Simulation summary

Formula & Symmetry & Theory & Polycrystalline shear modulus in the Voigt-Reuss-Hill approximation [GPa] & Hill-averaged Young's modulus [GPa] & Single-crystal elastic constant C11 [GPa] & Single-crystal elastic constant C12 [GPa] & Single-crystal elastic constant C13 [GPa] & Single-crystal elastic constant C33 [GPa] \\
\hline
V₂Ni₃Zn & P4/mmm, tetragonal & PET-OMat-S (machine-learned potential) & 77.76 & 202.9 & 304.6 & 84.73 & 127.6 & 266.4 \\